Computed values

compound	case	method	remark	¹⁷O quadrupole coupling constant (C_Q) [MHz]
amorphous InGaZnO4 (cooled at 270 K/ps)	O atom (bonded to 1 In, 2 Ga and 1 Zn; 2.51 Å from the defect) at an O vacancy holding two H (charge +2; as one H on metal and a hydroxyl; the missing O was bonded to 1 In, 1 Ga and 2 Zn; nearest metals Ga at 1.8 Å, Zn at 2.1 Å, In at 2.3 Å, Zn at 2.5 Å and Zn at 3.3 Å)	LAK on r2SCAN geometries	such values missed their lab check; a learned potential made the glass	1.89